Simulation summary

Formula; Symmetry; Case; Functional; Remark; Result
amorphous 2:3:1 indium-gallium-zinc oxide; -; O atom (bonded to 1 In, 1 Ga and 1 Zn at 1.82 to 2.10 Å), defect-free quenched configuration #5; r²SCAN with semicore states; "such values missed their lab check; a learned potential made the glass"; nuclear quadrupole coupling constant C_Q of ¹⁷O 4.21 MHz
non-crystalline In-Ga oxide of metal composition In:Ga = 1:2; -; "O atom (bonded to 3 In and 1 Ga; 3.27 Å from the defect) at an O vacancy (charge +2; the missing O was bonded to 1 In and 2 Ga; nearest metals In at 2.4 Å, Ga at 2.5 Å, Ga at 2.6 Å, Ga at 2.8 Å and Ga at 3.2 Å)"; LAK on r²SCAN geometries; "such values missed their lab check; a learned potential made the glass; includes a lasting rearrangement of the glass"; nuclear quadrupole coupling constant C_Q of ¹⁷O -1.23 MHz
gaseous HfCpCl2; -; name: dichloro(cyclopentadienyl)hafnium; G0W0@ωB97X-D3(BJ)//ωB97X-D3(BJ); not checked against measurements; "BE of occupied level 1 (levels counted from the highest, degeneracies grouped) 6.8 eV; BE of occupied level 2 (levels counted from the highest, degeneracies grouped) 9.7 eV; BE of occupied level 3 (levels counted from the highest, degeneracies grouped) 10.0 eV; BE of occupied level 4 (levels counted from the highest, degeneracies grouped) 11.6 eV; BE of occupied level 5 (levels counted from the highest, degeneracies grouped) 11.9 eV; BE of occupied level 6 (levels counted from the highest, degeneracies grouped) 12.5 eV"
non-crystalline Ga-Zn oxide of metal composition Ga:Zn = 5:1; -; "O atom (bonded to 3 Ga; 3.27 Å from the defect) at an O vacancy with one H 2.1 Å away (charge -1; as H on metal; the missing O was bonded to 3 Ga; the metals nearest to the vacant site are Ga at 1.5 Å, Ga at 1.6 Å, Ga at 2.1 Å, Ga at 3.2 Å and Zn at 3.3 Å)"; DFT-r2SCAN; "not checked against measurements; a learned potential made the glass; metals trap two of the electrons; without the cell's charged background, about 0.2 eV higher per unit of positive charge; with the core hole its sign may differ"; "initial-state contribution to the O 1s binding energy shift from the average over O atoms in the defect-free film -0.58 eV; initial-state oxygen 1s core-electron binding energy minus that of the same atom without the defect -0.53 eV"
reaction Ru(cymene)(chd)* → Ru(cymene)* + chd* on Ru(10-15) precovered with 5.9 NH per nm²; -; 1.69 nm² cell, chd: 1,3-cyclohexadiene, cymene: p-cymene; harmonic transition-state theory on optB88-vdW//rev-vdW-DF2; "the same calculation in rev-vdW-DF2 missed its lab check on clean surfaces' barriers; the layer rearranges into a higher form than its reference, and a lower one may exist; an adsorbate's ring lies on the surface, and has nearly left its metal; an adsorbed state may be short-lived; the search may have missed a lower arrangement of the layer; may be too fast, as any rise to the separated fragments isn't counted"; "log10 of the forward rate constant in s⁻¹ at 200 °C 11.8; log10 of the forward rate constant in s⁻¹ at 300 °C 12.1; log10 of the forward rate constant in s⁻¹ at 400 °C 12.3"
wurtzite-type Al0.75Sc0.25N with magnesium substituted on 2.08% and hafnium on 2.08% of the cation sites; -; cell relaxed to zero stress, single Al34Sc12HfMgN48 SQS, lowest-energy polarization inversion path found with no imposed uniformity, 48 f.u.; DFT-r2SCAN; not checked against measurements; ferroelectric switching barrier 67.9 meV per formula unit
hydrogen-terminated InN(0001) surface; -; reaction GaCl(g) + H* → GaHCl* (insertion in a surface bond) at a surface In atom, H-covered to 0.75 monolayer, 1.30 nm² periodic surface cell; HSE06-D3(BJ)//r²SCAN+rVV10; not checked against measurements; "activation energy with respect to the adsorbed reactant 1.33 eV; apparent activation energy (TS relative to the separated reactants) -0.60 eV; activation energy of the reverse reaction 1.45 eV"
clean α-Al2O3(0001) surface; -; "surface Al atom (bonded to 6 O; 0.7 Å below the adsorbate-free surface's top heavy atom) beside reacted SiMe2Cl2 (split into C2H6ClSi (on O) and Cl (on Al)), surface coverage 0.73 nm⁻²"; r²SCAN ΔSCF on r²SCAN+rVV10 geometries; "its lab check passed, but had no case like this; its calibration, in a metal, may not carry over; other products may be lower"; BE(Al 2p3/2) relative to E_vac of the surface prior to adsorption (single-line experimental calibration) 78.75 eV
o-hafnium dioxide; Pca21, no. 29; oxygen interstitial (O(i)), charge state 0, 3-fold coordinated O site, C1 symmetry; DFT-r2SCAN; -; "O-O bond distance at the defect site 1.454 angstrom; total spin magnetic moment 0 μ_B"
amorphous In-Zn oxide (In:Zn = 1:3); -; "Zn atom (bonded to 4 O; 2.38 Å from the defect) at interstitial H (charge +1; as a hydroxyl; nearest metals Zn at 2.4 Å, Zn at 2.5 Å, In at 2.6 Å, In at 2.7 Å and In at 2.7 Å)"; LAK on r²SCAN geometries; "such values missed their lab check; a learned potential made the glass"; C_Q(⁶⁷Zn) 27.7 MHz
Ga2O3 (amorphous); -; O atom (bonded to 3 Ga at 1.87 to 1.93 Å) (the 3rd highest in coupling of 3 such), defect-free quenched configuration #8; r²SCAN with semicore states; "such values missed their lab check; a learned potential made the glass"; nuclear quadrupole coupling constant C_Q of ¹⁷O 2.41 MHz
silicon (100) surface (2×1) whose dimers each carry one hydrogen atom and one NH2 group, with all the groups on the same side of the row; -; Si atom (bonded to 3 Cl and Si, and to N of the surface) of intact adsorbed Si2Cl6, surface coverage 0.85 nm⁻²; HSE06 ΔSCF on r²SCAN+rVV10 geometries; its lab check passed, but had no case like this; "BE(Si 2p3/2) relative to E_vac of the surface prior to adsorption (single-line experimental calibration) 106.88 eV; ΔBE(Si 2p3/2) vs. the substrate peak 3.52 eV"
single Au adatom at a type-A step edge (square microfacet) of Pt(111); -; -; transition-state theory on RPBE with PBEsol's prefactor; the same calculation in r2SCAN+rVV10 missed its lab check on barriers; "rate constant k(25 °C) per path for descent of the step by hopping 4.6e+09 s⁻¹; rate constant k(100 °C) per path for descent of the step by hopping 1.4e+10 s⁻¹; rate constant k(250 °C) per path for descent of the step by hopping 4.8e+10 s⁻¹"
surface dissociation step Ti(CH3)Cl3* + * → Ti(CH3)Cl2* + Cl* on N/Ti-terminated TiN(100); -; -; RPBE//rev-vdW-DF2; -; "forward barrier Ea,fwd, referenced to the adsorbed reactant 0.98 eV; transition-state energy relative to the gas-phase reactant -0.64 eV"
Si vacancy with added H near the interface of nitrided SiO2 on 4H-SiC(11-20); -; 2.2 Å deep in the 4H-SiC, measured from interface 1; DFT-r2SCAN; "one site in one model; the defect moves or rebonds away from this site; includes a wider rearrangement of the stack; not checked against measurements"; passivation energy E_pass vs. H2 molecules at EF = Ev + Eg/2 of 4H-SiC (exothermic if negative) -1.60 eV
non-crystalline In-Zn oxide of metal composition In:Zn = 5:1; -; "O atom (neighbours In at 2.15 Å (which has 6 O), In at 2.16 Å (5 O), In at 2.18 Å (6 O), In at 2.31 Å (5 O); 2.44 Å from the defect) at an O vacancy holding one H (charge +1; as H on metal; the missing O was bonded to 4 In; nearest metals In at 2.1 Å, In at 2.2 Å, In at 2.2 Å, In at 2.4 Å and In at 3.8 Å)"; DFT-r2SCAN; "such values missed their lab check; a learned potential made the glass; includes a lasting rearrangement of the glass"; "nuclear quadrupole coupling constant C_Q of ¹⁷O 2.30 MHz; asymmetry parameter of the nuclear quadrupole interaction 0.33"